Calculated properties

MoCr (#221), (110) slab, 10.5 Å thin film by HSE -> calculated band gap 0.00 eV
ScMo5 (Cmmm), neutral Sc vacancy, 36-atom cell by HSE -> mean density of states in a window of roughly ±0.4 eV centred on EF 0.594 states/eV per atom
Bi5Sb7 (#8), neutral antisite antimony on the bismuth sublattice (site 1 of 3), Bi-rich case, periodic cell with 36 atoms by GGA-PBEsol -> E_f 0.02 eV
MgPb3SnS5 (#8), neutral native magnesium interstitial, vs. pure elements, 30 atoms/cell by r²SCAN+rVV10 -> E_f 0.18 eV
Ba6Bi3O2 (#139) by r²SCAN -> mean density of states in a window of roughly ±0.4 eV centred on EF 0.669 states/eV per atom
SrLa2Mg3Pd6Hg3 (#22) by r²SCAN -> mean density of states in a window of roughly ±0.4 eV centred on EF 0.467 states/eV per atom, energy relative to the composition-weighted average of SrMgPd2Hg and LaMgPd2Hg in their I-4m2 forms 4.266 meV/atom
ZnInGeAs3 (#8), (010) slab, 4.1 Å thin film by HSE -> electron affinity (EA) 3.66 eV
Lu2ZnO4 (C2/m), Zr substituting for Lu (site 2 of 2), 1 in 8 by HSE12 -> calculated width of the largest electronic gap close to EF 2.629 eV, calculated E_LUMO − E_HOMO 1.244 eV, net μ_spin per cell 1 μ_B, largest local spin magnetic moment μ_spin 0.070 μ_B
SnS2 (I41/amd), Be substituting for Sn, 1 in 8 by SOGGA11 -> ΔE_sub 1.97 eV
Sc2Pt4AlSi (#38), (010) slab, 7.1 Å thin film by r²SCAN -> specific surface energy 1.86 J/m^2
Ti3Si5C8 (#156) by MACE-MPA-0 (machine-learned potential) -> ΔEf -0.13 eV/atom
ScNbRuRh (F-43m), neutral Sc-on-Rh antisite, 32-atom cell by GGA-PBEsol -> mean density of states in a window of roughly ±0.4 eV centred on EF 0.841 states/eV per atom